DFT results

| Crystal | Space group | Theory | ΔE_mix vs. R3m HfSHBr and R3m HfTeHBr [meV per atom] |
|---|---|---|---|
| Hf2TeSH2Br2 | No. 6 | PET-OMat-S+D3(BJ) (machine-learned potential) | 4.550 |